Simulation summary

We ran SevenNet-0 (machine-learned potential) on Rb2ZrBr3Cl3 (Fmm2, orthorhombic) (remark: doubtful: the cell and its end members may not have kept one structure) and found that its formation energy referenced to the Fm-3m phases of Rb2ZrBr6 and Rb2ZrCl6 is -0.560 meV per atom.
When Rb2ZrBrCl5 (I4mm) is calculated with B3PW91 (remark: doubtful: it includes the strain energy of another functional's geometry), the formation energy referenced to the Fm-3m phases of Rb2ZrBr6 and Rb2ZrCl6 is 0.968 meV per atom.